{"compound": "L12 TiRh3", "method": "r²SCAN", "bulk modulus [GPa]": 253}
{"compound": "Co2 Ge2 Zr1", "space_group": "I4/mmm, no. 139", "method": "r²SCAN", "bulk modulus [GPa]": 158}
{"compound": "HfTiAuN", "space_group": "Cmcm", "method": "r²SCAN", "bulk modulus [GPa]": 195}
{"compound": "Mg1 Ni4 O8 Zn1", "space_group": "C2/m, no. 12", "method": "r2SCAN+U", "bulk modulus [GPa]": 155}